Computed values

| Formula | Space group | Method | Mean Bader charge on scandium atoms [e] | Mean Bader charge on chromium atoms [e] | Mean Bader charge on gallium atoms [e] | Mean Bader charge on germanium atoms [e] |
|---|---|---|---|---|---|---|
| Cr6 Ga1 Ge5 Sc1 | Pm, #6 | DFT (r2SCAN) | 1.57 | 0.46 | -0.21 | -0.82 |